We ran PBEsol on Co3Ir6ScZr2 (space group C2/m, No. 12) and found that its magnetic moment is 0.06 μ_B/atom. We ran PBEsol on neutral interstitial Ir (Ir_{i}) in IrGe4 (space group C2/c, No. 15) (30-atom supercell) and found that its near-Fermi-level density of states (DOS, window half-width ≈ 0.4 eV) is 0.269 states/eV per atom. We ran r2SCAN on Y at the Zr position (Y_{Zr}) in Al6MoZr (space group P4/mmm, No. 123) (1 out of 4) and found that its unit-cell edge length a is 3.873 angstrom, its unit-cell edge length c is 8.669 angstrom, its mean dopant-site bond length (CN = 12) is 2.916 angstrom and its relative change in mean atomic volume is 1.503 %. We ran PET-OMAD-S (machine-learned potential) on the (100) face of In3YMg2 (space group Cmmm, No. 65) (4.5 Å slab) and found that its surface energy is 0.79 J/m2. We ran HSE06 on Sb at the Si position (Sb_{Si}) in SiGe (space group Pmma, No. 51) (1 out of 16) and found that its theoretical widest band gap in the vicinity of the Fermi level is 0.872 eV and its theoretical E_LUMO − E_HOMO is 0.000 eV. When Si0.5Ge0.5 (alloy, amorphous) is measured, the optical gap is 1.43 eV (film, hydrogenated a-Si,Ge:H, about 50 at.% Ge, magnetron sputtered, Tauc plot). When MnCaSb2 (space group P4/nmm, No. 129) is calculated with PBEsol+SOC (remark: not the ground state), the near-Fermi-level density of states (DOS, window half-width ≈ 0.2 eV) is 0.648 states/eV per atom, the largest single-site spin moment (m_max) is 3.070 μB and the maximum on-site orbital magnetic moment (absolute value) is 0.034 μB. When Al5Co4Ir (space group Cmmm, No. 65) is calculated with PBEsol, the Debye characteristic temperature from elastic data is 566.3 K. We ran MS1 on the (100) face of Mo2Nb6Ta (space group C2/m, No. 12) (9.7 Å slab) and found that its near-Fermi-level density of states (DOS, window half-width ≈ 0.2 eV) is 0.961 states/eV per atom.